Calculated properties

r²SCAN predicts that Zr2CuZn2 (C2/m) has a theoretical energy band gap of 0.00 eV.

r²SCAN gives Sc4Cu2AgAl (R-3m) an imaginary part of the interband dielectric function at 3 eV of 9.3 and an imaginary part of the interband dielectric function at 5 eV of 9.5.

r2SCAN+rVV10 gives CsTl4Sb2 (Cmmm) a d_NN(Sb–Sb) of 2.89 Å, a minimum Tl–Sb interatomic distance of 3.21 Å and a minimum Cs–Sb interatomic distance of 3.90 Å.

r²SCAN predicts that Nb8Mo (I4/mmm) has a bulk elastic modulus of 182 GPa.

r2SCAN+rVV10 predicts that RuBrF3 (Cmmm) has an energy separation to the next valence band of the same spin of 0.04 eV.

r²SCAN gives YbIn (Pm-3m) an Yb 5d contribution to N(E_F) in states per eV per Yb atom of 0.42, an Yb 4f contribution to N(E_F) in states per eV per Yb atom of 0.69, an In 5s contribution to N(E_F) in states per eV per In atom of 0.022 and an In 5p contribution to N(E_F) in states per eV per In atom of 0.37.

r²SCAN gives CaMg (Pm-3m) a DOS at the Fermi level of 0.78 per eV per atom.

r²SCAN gives ordered TiMnIrGe0.5Si0.5 (P-4m2) an electron occupation of the 3d subshell per titanium atom of 2.9, a Ti 3d-band center vs. VBM (occupied states) of -3.02 eV, an electron occupation of the 3d subshell per manganese atom of 6.2, a Mn 3d-band center vs. VBM (occupied states) of -1.50 eV, an electron occupation of the 5d subshell per iridium atom of 8.0 and an Ir 5d-band center vs. VBM (occupied states) of -4.25 eV.

HSE predicts that CuFeF6 (Fm-3m) has a theoretical energy band gap of 2.66 eV.

r²SCAN predicts that ordered MgIn1.75Al0.25 (P-3m1) (remark: metallic, and in good metals electrons carry most of the heat) has a Pugh's ratio B/G of 3.71, a v_l of 3.40 km/s, a transverse acoustic velocity of 1.51 km/s, an average sound velocity of 1.71 km/s, a T_D of 178 K and a glass limit of κ_lat of 0.44 W/m·K.

r²SCAN gives MgZr4Ru5 (P4/mmm) a minimum Zr–Ru interatomic distance of 2.72 Å and a minimum Mg–Ru interatomic distance of 2.80 Å.

r²SCAN predicts that CaCo4Zn8 (I4/mmm) has a magnetic moment of 0.42 μB per atom.

HSE gives BiMg2O4 (Fd-3m) a theoretical direct band gap of 1.29 eV.

r2SCAN+rVV10 gives Cs2TiBr4F2 (C2/m) an energy spacing of the two uppermost valence bands of 0.00 eV.

r2SCAN+rVV10 gives C10H4O2S2 (P21/c) a stiffness matrix element C44 of 12.2 GPa, a stiffness matrix element C55 of 5.3 GPa, a stiffness matrix element C66 of 14.0 GPa, a stiffness matrix element C15 of 2.1 GPa, a stiffness matrix element C25 of -1.1 GPa and a stiffness matrix element C35 of 5.7 GPa.

r²SCAN gives Sc2PtAg (P4/mmm) a formation energy from the elements of -0.80 eV/atom.